Computed values

r²SCAN + transition-state theory with r²SCAN vibrations gives an Al monovacancy in Al3Nb (#139) (Al3Ti-type structure) (remark: this method missed its lab check on diffusion in compounds) a log10 of the defect diffusion coefficient along the c axis in cm²/s at 300 °C of -12.8.